Simulation summary

crystal, space group, functional, magnetic moment [μB/atom]
TmMn2Sn2, I4/mmm, LDA+U, 1.10